Computed values

Q: What does PBEsol + Landauer transport give for W solute at the (11-23)[1-100] STGB in hcp Ru (replacing Ru, 3.63 solute atoms per nm²) (remark: the same calculation in r2SCAN missed its lab check on pure metals' clean boundaries; may not be converged)?
A: The specific resistance added to the clean boundary's is 0.023 fΩ m², the specific resistance is 0.671 fΩ m², the mean electron reflection probability is 53.7 % and the Landauer conductance per area is 0.8011 ×10¹⁵ S/m².

Q: What does LAK + Landauer transport give for Ta at the Σ5 (310)[001] symmetric tilt grain boundary in fcc Cu (substituting for Cu, 2.47 solute atoms per nm²) (remark: the same calculation in r2SCAN missed its lab check on pure metals' clean boundaries; may not be converged)?
A: The specific resistance added to the clean boundary's is 0.398 fΩ m², the specific resistance is 0.555 fΩ m², the mean electron reflection probability is 38.8 % and the Landauer conductance per area is 0.6989 ×10¹⁵ S/m².

Task: estimate the PBEsol + Landauer transport result for the Ta-doped Σ9 (114)[1-10] symmetric tilt grain boundary in bcc Mo (replacing Mo, 2.37 solute atoms per nm²) (remark: the same calculation in r2SCAN missed its lab check on pure metals' clean boundaries; may not be converged).
Answer: specific resistance added to the clean boundary's -0.041 fΩ m², specific resistance 0.798 fΩ m², mean electron reflection probability 50.3 % and Landauer conductance per area 0.6300 ×10¹⁵ S/m²

Task: estimate the PBEsol + Landauer transport result for substitutional Co on Ru sites at the Σ3 (112)[1-10] STGB in CsCl-structured RuAl (solute coverage 4.59 atoms/nm²) (remark: the same calculation in r2SCAN missed its lab check on pure metals' clean boundaries; the solute changed the boundary's structure; what a magnetic solute adds depends strongly on the functional; may not be converged).
Answer: specific resistance added to the clean boundary's 0.446 fΩ m², specific resistance 1.07 fΩ m², mean electron reflection probability 59.4 % and Landauer conductance per area 0.5557 ×10¹⁵ S/m²

Q: What does r2SCAN + Landauer transport give for substitutional Ti on Al sites at the Σ3 (112)[1-10] STGB in CsCl-structured NiAl (solute coverage 1.24 atoms/nm²) (remark: this method missed its lab check on pure metals' clean boundaries; may not be converged)?
A: The specific resistance added to the clean boundary's is 0.13 fΩ m², the specific resistance is 0.420 fΩ m², the mean electron reflection probability is 30.5 % and the Landauer conductance per area is 0.7268 ×10¹⁵ S/m².

Task: estimate the LAK + Landauer transport result for H solute at the fcc Rh Σ3 (112)[1-10] STGB (interstitial occupancy, solute areal density of 1.41×10¹⁴ cm⁻²) (remark: the same calculation in r2SCAN missed its lab check on pure metals' clean boundaries; may not be converged).
Answer: specific resistance added to the clean boundary's 0 fΩ m², specific resistance 0.347 fΩ m², mean electron reflection probability 44.8 % and Landauer conductance per area 1.290 ×10¹⁵ S/m²

Task: estimate the r2SCAN + Landauer transport result for S-decorated asymmetric Σ75 (3 -4 0)/(2 -11 10) GB (52.2°) in fcc Ir (lowest arrangement found, 3.61 solute atoms per nm²) (remark: this method missed its lab check on pure metals' clean boundaries; the solute changed the boundary's structure).
Answer: specific resistance added to the clean boundary's 0.118 fΩ m², specific resistance 0.704 fΩ m², mean electron reflection probability (incident from the (3 -4 0) grain) 59.1 %, mean electron reflection probability (incident from the (2 -11 10) grain) 58.5 % and Landauer conductance per area 0.8344 ×10¹⁵ S/m²

Task: estimate the r2SCAN + Landauer transport result for interstitial H solute at the θ-CuAl2 symmetric tilt grain boundary with boundary plane (101) and tilt axis [010] (solute coverage 4.34 atoms/nm²) (remark: this method missed its lab check on pure metals' clean boundaries; a lower structure of the clean boundary exists).
Answer: specific resistance added to the clean boundary's 0.283 fΩ m², specific resistance 0.953 fΩ m², mean electron reflection probability 48.2 % and Landauer conductance per area 0.5062 ×10¹⁵ S/m²

Task: estimate the PBEsol + Landauer transport result for B substitutionals on Si sites at the (101) TB in C54 TiSi2 (solute coverage 1.24 nm⁻², axes a < b < c) (remark: the same calculation in r2SCAN missed its lab check on pure metals' clean boundaries; may not be converged).
Answer: specific resistance added to the clean boundary's -0.004 fΩ m², specific resistance 0.965 fΩ m², mean electron reflection probability 38.3 % and Landauer conductance per area 0.3966 ×10¹⁵ S/m²

Task: estimate the LAK + Landauer transport result for H segregated to the Σ11 (113)[1-10] symmetric tilt GB in face-centred cubic Al (interstitial occupancy, solute areal density of 2.52×10¹⁴ cm⁻²) (remark: the same calculation in r2SCAN missed its lab check on pure metals' clean boundaries; may not be converged).
Answer: specific resistance added to the clean boundary's 0.033 fΩ m², specific resistance 0.393 fΩ m², mean electron reflection probability 35.7 % and Landauer conductance per area 0.9083 ×10¹⁵ S/m²